Calculated properties

InGaNAs(010) surface (#8), film 7.4 angstroms in thickness
functional: GGA-PBEsol
electron affinity χ: 4.41 eV

LiTl2TiCl6(10-10) surface (#148), film 4.0 angstroms in thickness
functional: r²SCAN
electron affinity χ: 3.74 eV

ZrI2, chlorine-on-iodine substitution (site 1 of 2) in a sheet, 1-in-24 replacement
functional: HSE06
electron affinity χ: 3.61 eV

SrLa2S2F4(100) surface (#139), film 8.0 angstroms in thickness
functional: r2SCAN+SOC
electron affinity χ: 2.25 eV

Li2CaI4(110) surface (#12), film 13.0 angstroms in thickness
functional: LAK
electron affinity χ: 2.42 eV

SnPt2Se6, sheet
functional: r²SCAN
electron affinity χ: 4.29 eV

In4P3Sb, (11-20) film, about 11 Å thick ({110} on the underlying cubic axes), with As for the outermost Sb
functional: HSE06
electron affinity χ: 3.94 eV

CsAgBr2(100) surface (#129), film 10.4 angstroms in thickness
functional: LDA
electron affinity χ: 3.70 eV